HSE06 on r²SCAN+rVV10 geometries predicts that lanthanum-doped antipolar orthorhombic Pbca HfO2 with 12.5% of cation sites taken by La, 3.12% of O sites vacant for charge compensation and dopants filling consecutive adjacent cation planes normal to the polar-phase c axis (Hf28La4O62 supercell, zero stress) (remark: not checked against measurements; the polar phase is strongly distorted) has an energy relative to the polar o-phase (Pca2_1) of -13.9 meV per formula unit.
PBEsol predicts that Pbcn-phase HfO2 with Sr and Ta substituting 3.12% and 6.25% of the cations, respectively (zero external stress, random alloy modelled by one Hf29Ta2SrO64 SQS) (remark: not checked against measurements) has an energy relative to the polar o-phase (Pca2_1) of 55.3 meV per formula unit.